Computed values

S in place of one Pd atom 1.9 Å below the Pd(100) surface, S relaxes off the site by r2SCAN+rVV10 on rescaled rev-vdW-DF2 geometries (remark: the same calculation in rev-vdW-DF2 missed its lab check on pure metals) -> S_Pd defect formation energy with chemical potentials from gas-phase H2S minus H2 for S and the elemental solid for Pd -0.55 eV, ΔE_seg (this site minus the equivalent site at 3.9 Å depth) -0.51 eV
TiO2(110) (rutile, clean surface), C atom (in C3H9Si; bonded to 3 H and Si; C-Si 1.86 Å; one of 2 alike) of the adsorbed product of the step SiMe3(NMe2) → SiMe3* + NMe2*, θ = 0.87 nm⁻² by PBEsol ΔSCF on r2SCAN+rVV10 geometries (remark: not checked against measurements; the product may have lower forms) -> ΔBE(C 1s) vs. C bonded to 3 H and 1 Si in Me3SiNMe2(g) -0.22 eV
cubic W (tungsten) (Im-3m, no. 229), strained along the (111) plane normal, no lateral cell relaxation by DFT (PBEsol) -> true tensile stress at 36% strain 52.8 GPa, true tensile stress at 39% strain 52.0 GPa
reaction MoHCp(CO)3(g) + 1/2 (CH3)2NNH2(g) → Mo(s) + CpH(g) + 1/4 CH2CHCCH(g) + 1/2 CH3NCH2(g) + 3/2 CO2(g) + 1/2 HCN(g) by optB88-vdW//rev-vdW-DF2 (remark: this method missed its lab check, putting depositions too far uphill) -> ΔE_elec of reaction 0.81 eV, reaction free energy at 200 °C with each gas at 1 bar -0.75 eV, reaction free energy at 300 °C with each gas at 1 bar -1.07 eV, reaction free energy at 400 °C with each gas at 1 bar -1.37 eV
single Mo adatom on Ta(110) with Sn in a quarter of its top layer by transition-state theory on r2SCAN+rVV10 (remark: not checked against measurements; the added element's arrangement is assumed) -> adatom hop rate per path along the easy diffusion direction at 25 °C 8.1e-13 s⁻¹, adatom hop rate per path along the easy diffusion direction at 100 °C 8.7e-08 s⁻¹, adatom hop rate per path along the easy diffusion direction at 250 °C 0.047 s⁻¹, adatom hop rate per path along the easy diffusion direction at 400 °C 72 s⁻¹
extra Ru atom in porous organosilicate glass (SiCOH) with two methyl groups to three Si, q = 0, mean over supercells by r2SCAN+rVV10 on r2SCAN geometries (remark: not checked against measurements; the glass is a bond-switching model; charge or spin leaves the guest in some cells; an electronic state is unsure; a lower path may be missing; a saddle is unconfirmed) -> energy barrier to migrate 10 Å from the most stable site 3.79 eV
a free-standing (111) film of 4 cation layers cut from non-polar orthorhombic (Pbcn) HfO2, indexed on a 4.9 × 5.7 × 5.2 Å cell, bare by one-shot HSE06 on r2SCAN+rVV10 orbitals and geometries (remark: not checked against measurements) -> polymorph energy of the bulk from which the slab was cut, measured from the monoclinic (P21/c) bulk 65.4 meV per cation
NH2-functionalized (101) face of α-cristobalite SiO2 (4.9 groups/nm²), band of the rock of NH2 bonded to Si (mixed with the Si-N stretch of NH2 bonded to Si; motion of the slab's own bonds; 8 modes per cell) at the reacting site before the step N-H* + HfCl4 → N-HfCl3* + HCl, slab model with a cell area of 1.6 nm² by HSE06-D3(BJ) (remark: such values missed their lab check in r2SCAN+rVV10; one of several forms of this termination) -> harmonic vibrational frequency (intensity-weighted average) 916 cm-1
reaction Ru(PF3)5(g) + 15 chd(g) → Ru(s) + 15 C6H6(g) + 5 PH3(g) + 15 HF(g), chd: 1,3-cyclohexadiene by r2SCAN+rVV10//rev-vdW-DF2 (remark: this method missed its lab check, putting depositions too far uphill) -> ΔE_elec of reaction 8.57 eV, reaction free energy at 200 °C with each gas at 1 bar -5.90 eV, reaction free energy at 300 °C with each gas at 1 bar -8.50 eV, reaction free energy at 400 °C with each gas at 1 bar -11.12 eV
outward diffusion of H at the stepped Ir(211) surface, the most weakly bound atom of an adsorbed layer of 9.6 H atoms/nm² (7 per cell), with the others left on the surface, from its most stable site up to 2.15 Å deep to that on the surface, no tunneling by BEEF-vdW + harmonic transition-state theory on rescaled rev-vdW-DF2 geometries and vibrations (remark: not checked against measurements) -> log₁₀[k(200 °C)/s⁻¹] 12.4, log₁₀[k(300 °C)/s⁻¹] 12.5, log₁₀[k(400 °C)/s⁻¹] 12.6
H⁻ formation from gaseous NH2I by electron-induced ion-pair dissociation, leaving NHI⁺ by r2SCAN-D4//ωB97X-D3(BJ) (remark: not checked against measurements; a ground state's spin is unsure) -> Eth (thermochemical, 0 K) 12.60 eV
Mg-doped polar orthorhombic HfO2 (Pca2₁) with Mg on 6.25% of cation sites and charge-compensating vacancies on 3.12% of O sites, (001) growth plane, 0% biaxial strain, disorder represented by a single quasi-random Hf30Mg2O62 supercell by r2SCAN+rVV10 -> volumetric mass density 10.037 g/cm³, effective polar phonon frequency 305 cm-1
freestanding (010)-oriented nonpolar Pbcn Hf0.5Zr0.5O2 thin film with a thickness of 8 cation layers, pristine surface, alternating planes of hafnium and zirconium, indexed using lattice parameters 4.9, 5.7 and 5.2 Å by r2SCAN+rVV10 (remark: this method missed its lab check) -> percent change in the distance between cation planes 7 and 8 with respect to the bulk (counting from the side with the higher vacuum level) -2.6 %
H⁻ formation from gaseous SiH(OH)2 by electron-induced ion-pair dissociation, leaving Si(OH)2⁺ by r2SCAN-D4//ωB97X-D3(BJ) (remark: not checked against measurements) -> Eth (thermochemical, 0 K) 10.06 eV
amorphous InGaZnO4, In atom (bonded to 6 O; 2.76 Å from the defect) at an O vacancy (charge 0; the missing O was bonded to 3 In and 1 Ga; nearest metals In at 1.5 Å, In at 2.1 Å, Ga at 2.5 Å, In at 2.8 Å and Ga at 3.5 Å) by r2SCAN meta-GGA (remark: not checked against measurements; a learned potential made the glass; with the core hole its sign may differ) -> initial-state In 1s binding energy relative to the average for indium in the defect-free film 0.46 eV, defect-induced initial-state shift in the In 1s binding energy of the same atom 0.12 eV
one Co atom on free-standing graphene with a four-atom hole (one C and its three neighbours) by HSE06+rVV10 on r2SCAN+rVV10 geometries (remark: the same calculation in r2SCAN+rVV10 missed its lab check) -> −ΔE_ads at the most stable site, relative to the free atom 3.19 eV, energy at the most stable site relative to an adatom on the pristine sheet -2.91 eV
gaseous SiClBrI⁺, singlet, cation of: bromochloroiodosilyl radical by ωB97X-D3(BJ) -> harmonic wave number ν̃ of vibration 1 of 6 in order of increasing energy 108 cm-1, harmonic wave number ν̃ of vibration 2 of 6 in order of increasing energy 142 cm-1, harmonic wave number ν̃ of vibration 3 of 6 in order of increasing energy 205 cm-1, harmonic wave number ν̃ of vibration 4 of 6 in order of increasing energy 303 cm-1, harmonic wave number ν̃ of vibration 5 of 6 in order of increasing energy 600 cm-1, harmonic wave number ν̃ of vibration 6 of 6 in order of increasing energy 707 cm-1
amorphous 1:3:6 indium-gallium-zinc oxide, O atom (bonded to 2 Ga and 2 Zn; 2.94 Å from the defect) at interstitial H (charge -1; as H on metal; nearest metals Zn at 1.6 Å, Zn at 1.7 Å, Ga at 2.3 Å, Zn at 2.8 Å and In at 3.1 Å) by r2SCAN meta-GGA (remark: such values missed their lab check; a learned potential made the glass; usually not the lowest form at this charge) -> ¹⁷O quadrupole coupling C_Q (eQV_zz/h) 2.95 MHz, electric-field-gradient (EFG) asymmetry η 0.58
tetragonal (P42/nmc) HfO2 with Co on 9.38% of the cation sites and compensating vacancies on 4.69% of the O sites, stress-free, one quasi-random Hf29Co3O61 cell by r2SCAN+rVV10 (remark: this method missed its lab check; the tetragonal cell is distorted, and is tetragonal only on average) -> εr^S (static, mean) 24.0, smallest principal component of the clamped static dielectric tensor 21.1, intermediate principal low-frequency dielectric constant at constant strain, ionic plus electronic 23.8, largest principal static relative permittivity ε^S 27.1
an O vacancy with added N near the interface of amorphous HfO2 on amorphous InGa3Zn2O8, 0.2 Å into the amorphous HfO2 from interface 1 by HISS (remark: one site in one model; shallow levels aren't counted; the passivant doesn't stay bonded at the defect; includes a wider rearrangement of the stack) -> stable defect charge at EF − EV = 0, with EV that of a-InGa3Zn2O8 4 e, defect charge state with the Fermi level at the conduction band edge of amorphous InGa3Zn2O8 -1 e
a-GaZnO (Ga:Zn = 1:5), Zn atom (neighbours O at 1.94, 1.95, 1.98 and 1.99 Å; nearest metal Ga at 3.03 Å; 4.55 Å from the defect) at an O vacancy (charge +1; the missing O was bonded to 1 Ga and 2 Zn; nearest metals Ga at 1.8 Å, Zn at 2.0 Å, Zn at 2.7 Å, Zn at 2.8 Å and Zn at 2.8 Å) by r2SCAN meta-GGA (remark: not checked against measurements; a learned potential made the glass; the isotropic part lacks core polarization; this form is never the stable one in HSE06) -> Fermi contact term a_iso for ⁶⁷Zn 8.1 MHz, principal ⁶⁷Zn HFCC (smallest in magnitude) 7.2 MHz, principal ⁶⁷Zn HFCC (middle in magnitude) 7.9 MHz, largest-magnitude principal value of the ⁶⁷Zn hyperfine tensor 9.2 MHz
amorphous Al2O3 with 7.2 OH per nm², reaction PhSH → SPh* + H* (by S-H scission; PhSH = benzenethiol), 1.11 nm² cell, gas at 10 Pa by transition-state theory on r2SCAN+rVV10 (remark: this method missed its lab check on sticking probabilities; one patch of a glass that a learned potential made; the product can fall back, so it assumes a further step that takes 1 s; the slab has a lower form; with estimated vibrations) -> log10 of net reaction events per site per second at 150 °C, disregarding competing reactions -5.3, log10 of net reaction events per site per second at 250 °C, disregarding competing reactions -7.2, log10 of net reaction events per site per second at 350 °C, disregarding competing reactions -8.5, log10 of net reaction events per site per second at 450 °C, disregarding competing reactions -9.5
amorphous 2:1:1 indium-gallium-zinc oxide, Ga atom (bonded to 4 O at 1.83 to 1.89 Å) (the highest in coupling of 3 such), defect-free, melt-quenched sample 6 by r2SCAN with semicore states (remark: such values missed their lab check; a learned potential made the glass) -> C_Q(⁷¹Ga) 20.4 MHz
pristine (100) surface of TiN, reaction RuO4 → RuO3* + O* at a full inhibitor layer of CF3COOH (bound by CF3COOH → C2O2F3* + ½ H2; 5.6 per nm²), A = 1.78 nm², P = 10 Pa by transition-state theory on optB88-vdW//r2SCAN+rVV10 (remark: not checked against measurements; from a constrained structure, not a true saddle; its electronic state is in doubt; other bonds change too; the inhibitors move aside, over an unknown barrier; the product can fall back, so it assumes a further step that takes 1 s; the top may be a constrained point on the way into the layer; with estimated vibrations) -> log10 of net reaction events per site per second at 150 °C, disregarding competing reactions -22.6, log10 of net reaction events per site per second at 250 °C, disregarding competing reactions -18.3, log10 of net reaction events per site per second at 350 °C, disregarding competing reactions -16.7